With r²SCAN, we obtain for the (20-1) surface plane of GaIn3Ni8N2 in P2_1/m, #11 (without spin polarization) a WF of 4.31 eV.